DFT results

revPBE run on Al-Cu compound Al2Cu (space group P-3m1, #164) finished: DOS within ~0.2 eV of EF = 0.250 states/eV per atom, Fermi-surface average of vF = 10.37 10⁵ m/s
PW91 run on ordered Ga0.5Al0.5Bi (space group P3m1, #156), -4.5% uniaxial strain along [0001], other dimensions held finished: DOS within ~0.2 eV of EF = 0.049 states/eV per atom
DFT-PBEsol run on titanium nitride (TiN), +3.6% shear strain between [110] and [001] finished: DOS within ~0.2 eV of EF = 0.420 states/eV per atom, Fermi-surface average of vF = 7.034 10⁵ m/s
DFT-PBE run on HgZnTe2 (space group R-3m), on the lattice of CdZnTe2 finished: DOS within ~0.2 eV of EF = 0.587 states/eV per atom, Fermi-surface average of vF = 6.121 10⁵ m/s
DFT (LDA) run on Ag (space group R-3m, #166), +3% uniaxial strain along [1-100], other dimensions held finished: DOS within ~0.2 eV of EF = 0.286 states/eV per atom, Fermi-surface average of vF = 13.13 10⁵ m/s, longitudinal stress in uniaxial tension (+) or compression (−) = 5.019 GPa
PW91 run on ordered Sn0.25Si0.25Ge0.5 (space group R3m, #160) finished: DOS within ~0.2 eV of EF = 0.040 states/eV per atom
WC run on Ag-Ni-Sn compound Ag5NiSn2 (space group Pmm2, #25) finished: DOS within ~0.2 eV of EF = 0.335 states/eV per atom
revPBE run on Pd-Cu compound Pd7Cu3 (space group C2, #5) finished: DOS within ~0.2 eV of EF = 1.273 states/eV per atom